DFT results

compound  symmetry  system  method  theoretical energy band gap [eV]
InGa3Al2N6  R3, no. 146  (11-20) plane strained biaxially by -3%  PBEsol+D3  2.20
In4Al3As4P3  R3m  -  HSE06 hybrid DFT  1.25
RhSbS  Pmn2_1, no. 31  with the lattice vectors of RhAsS  sX-LDA  0.45
C6H2F4O2  P2_1/c, no. 14  pressure: 2 GPa  HSE06+D3  4.33
MnAl12  Im-3  +0.75% biaxial strain in the (001) plane  vdW-DF  0.00
InSbTe3  Cmm2  -  vdW-DF2  0.00
BaYLiS3  P2_1/m, no. 11  -  LAK  2.39
perfluoronaphthalene (C10F8)  -  pressure: 1.5 GPa  rVV10  2.87